Calculations on triclinic C6Al2Cl10N2S4 (P-1, no. 2) with r²SCAN+rVV10 (remark: doubtful) yield a harmonic average of the effective mass of holes over crystal directions of 2.869 m0.